Simulation summary

At the HSE06 level, NaAgGaAlO4 in C2 (remark: doubtful: it includes the strain energy of another functional's geometry) shows an E − E(I-4 order, 100% unlike pairs) of -1.452 meV/atom.